First-principles data

the gas-phase reaction ZnH(OiPr) → ZnH + OiPr by PBE0-D3(BJ) => Zn-O distance to the leaving ligand in the reactant 1.765 Å, total Wiberg-Mayer bond order to the leaving ligand 0.38, relaxed force constant of the bond that breaks 340 N/m, Bader charge on the leaving ligand in the reactant -0.63 e, electronic dissociation energy to unrelaxed fragments 374 kJ/mol
the gas-phase reaction ZnMe(OSiH3) → ZnMe + OSiH3 by PBE0-D3(BJ) => Zn-O distance to the leaving ligand in the reactant 1.759 Å, total Wiberg-Mayer bond order to the leaving ligand 0.35, relaxed force constant of the bond that breaks 349 N/m, Bader charge on the leaving ligand in the reactant -0.69 e, electronic dissociation energy to unrelaxed fragments 458 kJ/mol
the gas-phase reaction ZnH(OMe) → ZnH + OMe by PBE0-D3(BJ) => Zn-O distance to the leaving ligand in the reactant 1.759 Å, total Wiberg-Mayer bond order to the leaving ligand 0.38, relaxed force constant of the bond that breaks 352 N/m, Bader charge on the leaving ligand in the reactant -0.65 e, electronic dissociation energy to unrelaxed fragments 365 kJ/mol
gas-phase reaction ZnMe(acac) → ZnMe + acac, acac: acetylacetonato by PBE0-D3(BJ) => Zn-O distance to the leaving ligand in the reactant 1.946 Å, total Wiberg-Mayer bond order to the leaving ligand 0.37, Bader charge on the leaving ligand in the reactant -0.70 e, electronic dissociation energy to unrelaxed fragments 469 kJ/mol
gas-phase reaction Zn(dmae)2 → Zn(dmae) + dmae, dmae: 2-dimethylaminoethoxo by PBE0-D3(BJ) => Zn-O distance to the leaving ligand in the reactant 1.863 Å, Zn-N distance to the leaving ligand in the reactant 2.182 Å, total Wiberg-Mayer bond order to the leaving ligand 0.48, Bader charge on the leaving ligand in the reactant -0.62 e, electronic dissociation energy to unrelaxed fragments 428 kJ/mol
gas-phase reaction ZnMe(OMe) → ZnMe + OMe by PBE0-D3(BJ) => Zn-O distance to the leaving ligand in the reactant 1.765 Å, total Wiberg-Mayer bond order to the leaving ligand 0.40, relaxed force constant of the bond that breaks 344 N/m, Bader charge on the leaving ligand in the reactant -0.66 e, electronic dissociation energy to unrelaxed fragments 364 kJ/mol
gas-phase reaction ZnMe(OPh) → ZnMe + OPh by PBE0-D3(BJ) => Zn-O distance to the leaving ligand in the reactant 1.783 Å, total Wiberg-Mayer bond order to the leaving ligand 0.35, relaxed force constant of the bond that breaks 311 N/m, Bader charge on the leaving ligand in the reactant -0.69 e, electronic dissociation energy to unrelaxed fragments 334 kJ/mol
gas-phase reaction ZnCl2(thf) → ZnCl2 + THF, thf: tetrahydrofuran by PBE0-D3(BJ) => Zn-O distance to the leaving ligand in the reactant 2.078 Å, total Wiberg-Mayer bond order to the leaving ligand 0.13, relaxed force constant of the bond that breaks 69 N/m, Bader charge on the leaving ligand in the reactant 0.06 e, electronic dissociation energy to unrelaxed fragments 104 kJ/mol
gas-phase reaction ZnCl(OH) → ZnCl + OH by PBE0-D3(BJ) => Zn-O distance to the leaving ligand in the reactant 1.756 Å, total Wiberg-Mayer bond order to the leaving ligand 0.50, relaxed force constant of the bond that breaks 376 N/m, Bader charge on the leaving ligand in the reactant -0.60 e, electronic dissociation energy to unrelaxed fragments 401 kJ/mol